As2CsFe2 [I4/mmm] was studied in DFT-r2SCAN, where its heat of formation equals -0.41 eV per atom.
Within r2SCAN+rVV10, CaTiSe3 [P63/mmc] is found to have a λ_dip (reflectance) of 540 nm and a reflectance at the local minimum of the reflection spectrum of 27 %.
AlCs2H6Li [P-3m1] was studied in DFT-r2SCAN, where its Pugh ratio (K/G) equals 1.47, its vl equals 3.46 km s⁻¹, its shear-wave speed cs equals 2.07 km s⁻¹, its Debye velocity equals 2.29 km s⁻¹, its Debye temperature θD equals 269 K and its minimum lattice thermal conductivity κ_min equals 0.66 W/(m K).
B2Na2Se7 [C2/c] was studied in DFT-r2SCAN, where its band-gap shift per unit pressure equals -3.4 meV/GPa, its theoretical volumetric deformation potential of the energy gap equals 0.07 eV, its theoretical V(∂Eg^dir/∂V) equals 0.81 eV and its bulk modulus equals 20.0 GPa.